PBEsol ΔSCF on r2SCAN+rVV10 geometries predicts that a B atom (in BCl; bonded to Cl, and to 2 O of the surface) of the adsorbed product of the step O-H* + O-BCl2* → (O)2BCl* + HCl (earlier: BCl3 binds at O-H and loses Cl as HCl) on a-SiO₂ with OH coverage of 4.1 nm⁻² (coverage 0.69 per nm²) (remark: not checked against measurements; one small patch, and a learned potential made the glass; the surface is metastable, as it has a lower form; the product may have lower forms) has a ΔEB(B 1s) relative to B bound to 3 Cl in BCl₃(g) of -0.91 eV.

HSE06 ΔSCF on r2SCAN geometries predicts that antisite nitrogen on the boron sublattice (N_B) in c-boron nitride (charge +2, atom: B with 4 N at 1.54 to 1.63 Å, 2.6 Å from the defect) (remark: such values missed their lab check, which had only other elements) has a B 1s core-level shift (CLS) referenced to the ideal bulk crystal of 1.61 eV.

HSE06 ΔSCF on r2SCAN geometries gives a pair made of a substitutional arsenic atom and a substitutional boron atom (As_Si–B_Si) in diamond cubic silicon (charge 0, atom: B with 3 Si at 2.09 Å and 1 As at 2.19 Å, part of the defect) (remark: such values missed their lab check, which had only other elements; one k-point can split like atoms by about 0.3 eV) a B 1s binding energy minus that of boron substituting for silicon in charge state -1 of 0.99 eV.

HSE06 ΔSCF on r2SCAN geometries gives a pair made of a boron dopant on a silicon site and interstitial carbon (B_Si–Cᵢ) in 4H-silicon carbide (4H polytype, charge -1, on the Si site with 4 C at 1.88 to 1.89 Å, atom: B with 3 C at 1.48 to 1.61 Å, part of the defect) (remark: such values missed their lab check, which had only other elements) a B 1s binding energy minus that of boron substituting for silicon in charge state -1 of -0.55 eV.